- BaCaMgTe3 (Pnma): r2SCAN shear modulus 17 GPa, Young's modulus 41 GPa